- orthorhombic Na3AlCSe (space group Ima2, orthorhombic): WC computed smallest direct gap 0.936 eV